Simulation summary

Cd2Ge2Sb3P in C2
functional: r2SCAN+rVV10
ΔHf: -0.01 eV atom⁻¹

TbOF in P21/c
functional: HSE06
remark: 4f levels left out
calculated E_gap: 6.51 eV

RbF·H2O in Pnma
functional: r2SCAN+rVV10
net magnetization: 0.00 μ_B/atom

Gd3InO6 in R-3
functional: HSE06
phonon mean-free-path at a normalised accumulated thermal conductivity of 0.5 at room temperature (Peierls–Boltzmann equation, HSE06): 109.2 nm
relative contribution of four-phonon processes to the scattering of heat-carrying modes at room temperature, from the Boltzmann transport equation with HSE06: 2.9 %

Ga4As3N in P-43m
functional: r²SCAN
net magnetization: 0.00 μ_B/atom

Sc4RhIn in F-43m
functional: r²SCAN
ΔHf: -0.59 eV atom⁻¹

Ho6ErS8 in Fm-3m
functional: Meep, on r2SCAN
wire-grid polarizer extinction ratio at 365 nm: 1.8 dB
wire-grid polarizer transmittance at 365 nm: 89 %

Y4Te7 in P-42m
functional: r²SCAN
ΔHf: -1.48 eV atom⁻¹